[r2SCAN with HSE06 band edges] monoclinic Al7N8Sc (space group #8), Sc-site Na, chemically ordered alloy, growth conditions giving the lowest formation energy, Δμ(Na) = 0 eV, Δμ(Sc) = -3.33 eV with respect to elemental Na and Sc (remark: the host itself is unstable; the chemical potentials are unsure; not checked against measurements): defect formation energy ΔHD,q (q = -2, EF = EV) = 8.04 eV, formation energy for EF in the middle of the band gap = 2.69 eV
[r2SCAN with HSE06 band edges] GaAl7N8 (space group Cm), interstitial Ta, an ordered alloy, in the growth that favours it most, with chemical potentials relative to the elements of -1.4 eV for Ta (remark: a lower state may be missing; an unsure finite-size correction; not checked against measurements): defect formation energy ΔHD,q (q = +5, EF = EV) = -0.15 eV, defect formation energy ΔHD,q (q = +3, EF = EV) = 2.76 eV, formation energy for EF in the middle of the band gap = 10.61 eV
[r2SCAN+rVV10 with HSE06 band edges] trigonal Te (space group P3121), interstitial Al, in the growth that favours it most, with chemical potentials relative to the elements of -1.34 eV for Al (remark: an unsure finite-size correction; a lower state may be missing; not converged with the cell's size; not checked against measurements): defect formation energy ΔHD,q (q = -3, EF = EV) = 4.46 eV
[r2SCAN+rVV10 with HSE06 band edges] hexagonal BN, Co substituting for B (Co_B), best-case growth conditions for incorporation, μ_Co = 0 eV and μ_B = -1.77 eV with the elemental standard states as zero (remark: not converged with the cell's size; an unsure finite-size correction; not checked against measurements): defect formation energy ΔHD,q (q = +2, EF = EV) = 3.56 eV
[r2SCAN with HSE06 band edges + a polaron self-interaction correction] orthorhombic ordered Hf0.5Zr0.5O2 (space group Cmmm), C substituting for Hf (C_Hf), best-case growth conditions for incorporation, μ_C = -1.89 eV and μ_Hf = -9.21 eV with the elemental standard states as zero (remark: the host itself is unstable; the chemical potentials are unsure; not checked against measurements): defect formation energy ΔHD,q (q = +1, EF = EV) = 1.80 eV
[r2SCAN+rVV10 with HSE06 band edges + a hydrogenic model with r2SCAN's band mass] wurtzite CdS (space group P63mc), Cl on S's site, in the growth that favours it most, with chemical potentials relative to the elements of -2.14 eV for Cl and -1.57 eV for S (remark: not checked against measurements): defect formation energy ΔHD,q (q = 0, EF = EV) = 0.83 eV
[r2SCAN with HSE06 band edges] 4H-SiC, interstitial Cr atom (Cr_i), growth conditions chosen to minimise the dopant's formation energy, Cr chemical potential -0.01 eV referenced to the element (remark: a lower state may be missing; an unsure finite-size correction; not checked against measurements): defect formation energy ΔHD,q (q = +3, EF = EV) = 2.17 eV
[r2SCAN+rVV10 with HSE06 band edges] monoclinic As2 Se3 (space group C2/m), La substituting for As (La_As), Wyckoff 4i, first shell of 3 Se, mean neighbour distance 2.47 Å, at the chemical-potential limit most favourable to the defect (La: -5.7 eV, As: 0 eV, zero = pure element) (remark: not checked against measurements): defect formation energy ΔHD,q (q = 0, EF = EV) = 0.70 eV, formation energy for EF in the middle of the band gap = 0.70 eV
[r2SCAN with HSE06 band edges] YAG (Y3Al5O12) (space group Ia-3d), B substituting for O (B_O), best-case growth conditions for incorporation, μ_B = -0.37 eV and μ_O = -5.5 eV with the elemental standard states as zero (remark: an unsure finite-size correction; not checked against measurements): defect formation energy ΔHD,q (q = +5, EF = EV) = -12.74 eV, defect formation energy ΔHD,q (q = +4, EF = EV) = -9.06 eV, defect formation energy ΔHD,q (q = +3, EF = EV) = -7.17 eV, defect formation energy ΔHD,q (q = -3, EF = EV) = 22.03 eV, formation energy for EF in the middle of the band gap = 2.21 eV
[r2SCAN+rVV10 with HSE06 band edges + a hydrogenic model with r2SCAN's band mass] InSb-I, Cl substituting for Sb (Cl_Sb), best-case growth conditions for incorporation, μ_Cl = -2.02 eV and μ_Sb = -0.41 eV with the elemental standard states as zero (remark: an unsure finite-size correction; not checked against measurements): defect formation energy ΔHD,q (q = +1, EF = EV) = 1.06 eV, defect formation energy ΔHD,q (q = 0, EF = EV) = 1.42 eV
[r2SCAN+rVV10 with HSE06 band edges] zinc-blende AlSb, Ge substituting for Al (Ge_Al), best-case growth conditions for incorporation, μ_Ge = 0 eV and μ_Al = -0.48 eV with the elemental standard states as zero (remark: the defect may not keep this charge in a larger cell; not checked against measurements): defect formation energy ΔHD,q (q = -2, EF = EV) = 4.93 eV
[r2SCAN+rVV10 with HSE06 band edges] 3R-MoS2, Na substituting for Mo (Na_Mo), best-case growth conditions for incorporation, μ_Na = -1.89 eV and μ_Mo = -2.72 eV with the elemental standard states as zero (remark: not checked against measurements): defect formation energy ΔHD,q (q = +1, EF = EV) = 4.98 eV, defect formation energy ΔHD,q (q = 0, EF = EV) = 4.80 eV, defect formation energy ΔHD,q (q = -1, EF = EV) = 5.03 eV, defect formation energy ΔHD,q (q = -2, EF = EV) = 5.89 eV, formation energy for EF in the middle of the band gap = 4.32 eV
[r2SCAN+rVV10 with HSE06 band edges] α-GeSe (space group Pnma), Si on Ge's site, in the growth that favours it most, with chemical potentials relative to the elements of -0.61 eV for Si and 0 eV for Ge (remark: not checked against measurements): defect formation energy ΔHD,q (q = 0, EF = EV) = 1.08 eV, formation energy for EF in the middle of the band gap = 1.08 eV
[r2SCAN with HSE06 band edges] sapphire (Al2O3), Si substituting for O (Si_O), best-case growth conditions for incorporation, μ_Si = 0 eV and μ_O = -5.51 eV with the elemental standard states as zero (remark: not checked against measurements): defect formation energy ΔHD,q (q = +2, EF = EV) = -0.66 eV, defect formation energy ΔHD,q (q = +1, EF = EV) = 4.16 eV, defect formation energy ΔHD,q (q = 0, EF = EV) = 9.21 eV, defect formation energy ΔHD,q (q = -1, EF = EV) = 14.83 eV, defect formation energy ΔHD,q (q = -2, EF = EV) = 21.60 eV
[HSE06] tetragonal O2 Zr1 (space group P42/nmc), interstitial Pt atom (Pt_i), chemical potentials referenced to the elemental phases (remark: a lower state may be missing; an unsure finite-size correction; a hybrid suits this metal reservoir poorly; not checked against measurements): defect formation energy ΔHD,q (q = +5, EF = EV) = -7.09 eV
[r2SCAN with HSE06 band edges] zinc-blende GaP, Ge substituting for P (Ge_P), best-case growth conditions for incorporation, μ_Ge = 0 eV and μ_P = -1.05 eV with the elemental standard states as zero (remark: not checked against measurements): defect formation energy ΔHD,q (q = 0, EF = EV) = 1.18 eV, defect formation energy ΔHD,q (q = -1, EF = EV) = 1.44 eV, formation energy for EF in the middle of the band gap = 0.31 eV